DFT results

We ran LDA on PBEsol geometries on manganese atoms randomly occupying copper lattice sites in cubic Cu (space group Fm-3m) (2.9 per 100 host sites, ferromagnetic initial configuration) (remark: from only two cells) and found that its mean absolute local magnetic moment is 0.10 μB and its maximum magnitude of the on-site magnetic moment is 3.27 μB. When random vacancies on the Si sublattice of cubic CoSi (space group P2₁3) (defect site fraction 6.2/100 overall, 12% on Si sites, spin-polarized with FM initial guess) is calculated with PBEsol (remark: not fully relaxed), the mean absolute local magnetic moment is 0.07 μB and the maximum magnitude of the on-site magnetic moment is 1.00 μB. When aluminum atoms randomly occupying cobalt lattice sites in cubic AlCo (space group Pm-3m) (defect site fraction 11.8/100 overall, 24% on Co sites, spin-polarized with FM initial guess) is calculated with PBEsol, the mean absolute local magnetic moment is 0.09 μB and the maximum magnitude of the on-site magnetic moment is 0.51 μB. When random vacancies on the Si sublattice of orthorhombic SiY (space group Cmcm) (defect site fraction 6.2/100 overall, 12% on Si sites, spin-polarized with FM initial guess) is calculated with r2SCAN on PBEsol geometries (remark: this functional tends to overestimate metals' moments; relaxed without spin), the mean absolute local magnetic moment is 0.04 μB and the maximum magnitude of the on-site magnetic moment is 0.41 μB.